Computed values

Compound & Space group & Method & Magnetization M [Bohr magnetons per atom] \\
\hline
ThSe$_{2}$Br$_{2}$ & P-1, no. 2 & r2SCAN+rVV10 & 0.00 \\
AlTiN$_{2}$ & P4/mmm, no. 123 & r2SCAN meta-GGA & 0.00 \\